| Crystal | Space group | Case | Theory | Remark | Total spin magnetic moment of the cell [μB] | Largest local magnetic moment (spin contribution) [μB] |
|---|---|---|---|---|---|---|
| TaTlF6 | R-3 | neutral V_Tl defect, calculated in a cell of 32 atoms | PBEsol | doubtful | 0.237 | 0.027 |